Simulation summary

Compound	Case	Theory	Remark	ns(defect) − ns(no defect) within the same atom's sphere
amorphous In-Zn-O with In:Zn = 1:3	Zn atom (with a share of the trapped electrons; neighbours O at 1.92 and 1.94 Å; nearest metal Zn at 2.39 Å; 1.74 Å from the defect) at an O vacancy holding one H (charge -1; as H on metal; the missing O was bonded to 1 In and 3 Zn; nearest metals Zn at 1.5 Å, Zn at 1.7 Å, Zn at 1.8 Å, Zn at 2.6 Å and Zn at 2.9 Å)	DFT-r2SCAN	a learned potential made the glass; metals trap two of the electrons, and in HSE06 such forms are almost never as stable as charge +1	0.18